HSE06 gives α-GeTe a computed smallest direct gap of 0.993 eV.
PBE gives ordered NaMg0.5Cd0.5 in P63/mmc a formation energy from the elements of 0.00 eV atom⁻¹.
MACE-MPA-0 (machine-learned potential) predicts that YLuSi2O7 in C2/c has a compression modulus of 144 GPa.
SCAN predicts that MgCd2ZnO4 in Pm (remark: doubtful: it includes the strain energy of another functional's geometry) has a formation energy from the elements of -1.74 eV atom⁻¹.